Calculated properties

With DD-RSH-CAM, we obtain for interstitial phosphorus in ScAl7N8 in No. 8 (alloy with an ordered atomic arrangement) (remark: a lower state may be missing; the guest may have taken a host atom's site; this method missed its lab check) a maximum stable charge state of 5 e.
With r2SCAN with HSE06 band edges, we obtain for Fe on Nb's site in ferroelectric LiNbO3 in R3c (remark: a further charge may be stable; this method missed its lab check) a maximum stable charge state of 6 e and a minimum stable charge state of -3 e.
Calculations on substitutional zirconium on the aluminum site in InAlP2 in No. 115 with DD-RSH-CAM (remark: this method missed its lab check) yield a maximum stable charge state of 1 e and a minimum stable charge state of -1 e.
With DD-RSH-CAM, we obtain for Al on Cd's site in zinc-blende CdTe in F-43m (remark: this method missed its lab check) a maximum stable charge state of 1 e and a minimum stable charge state of 0.00 e.
Calculations on substitutional phosphorus on the aluminum site in GaAlSb2 in No. 115 (alloy with an ordered atomic arrangement) with DD-RSH-CAM yield a maximum stable charge state of 2 e and a minimum stable charge state of 0.00 e.
With DD-RSH-CAM, we obtain for interstitial F in MgZnSe2 in P-4m2 (an ordered alloy) (remark: a lower state may be missing; this method missed its lab check) a maximum stable charge state of 1 e and a minimum stable charge state of -1 e.
With HSE, we obtain for substitutional carbon on the zinc site in Zn4SeS3 in No. 215 (alloy with an ordered atomic arrangement) a maximum stable charge state of 2 e and a minimum stable charge state of -2 e.
With r2SCAN+rVV10 with HSE06 band edges, we obtain for interstitial hydrogen in orthorhombic Sb2Se3 in No. 62 (remark: a lower state may be missing) a maximum stable charge state of 1 e and a minimum stable charge state of -1 e.
With DD-RSH-CAM, we obtain for interstitial cobalt in Si2CN4 in No. 41 (remark: a lower state may be missing; this method missed its lab check) a maximum stable charge state of 2 e and a minimum stable charge state of -2 e.
With HSE, we obtain for substitutional cobalt on the gallium site in Ga3AlP4 in No. 215 (alloy with an ordered atomic arrangement) (remark: this method missed its lab check) a maximum stable charge state of 0.00 e and a minimum stable charge state of -1 e.
Calculations on Si on Se's site in MgZn3Se4 in P-43m (an ordered alloy) with HSE (remark: a further charge may be stable) yield a maximum stable charge state of 4 e.
Calculations on substitutional sulfur on the oxygen site in orthorhombic PbZrO3 (4f position, CN = 2 (Zr), average bond length 2.05 Å) with HSE (remark: a lower state may be missing; a further charge may be stable) yield a maximum stable charge state of 6 e.
Calculations on substitutional scandium on the aluminum site in Al7BN8 in No. 8 (alloy with ordered site occupancy, 4b crystallographic site with 4 adjacent nitrogen atoms, 1.90 Å away on average) with DD-RSH-CAM (remark: a further charge may be stable) yield a maximum stable charge state of 2 e.
With r2SCAN with HSE06 band edges, we obtain for substitutional cerium on the aluminum site in InAl7N8 in No. 8 (ordered-alloy cell, site 2a, N coordination number 4, mean interatomic distance to these N atoms 1.91 Å) (remark: not checked against measurements) a maximum stable charge state of 1 e and a minimum stable charge state of 0.00 e.
With r2SCAN with HSE06 band edges, we obtain for substitutional indium on the titanium site in rhombohedral BaTiO3 in No. 160 (remark: a further charge may be stable; this method missed its lab check) a maximum stable charge state of 1 e and a minimum stable charge state of -1 e.
Calculations on substitutional zirconium on the aluminum site in Al4Sb3As in No. 215 (alloy with an ordered atomic arrangement) with HSE (remark: a further charge may be stable; this method missed its lab check) yield a maximum stable charge state of 1 e and a minimum stable charge state of 0.00 e.
Calculations on substitutional ruthenium on the gallium site in Ga7AlAs8 in No. 216 (ordered-alloy cell, site 4a, As coordination number 4, mean interatomic distance to these As atoms 2.46 Å) with DD-RSH-CAM yield a maximum stable charge state of 1 e.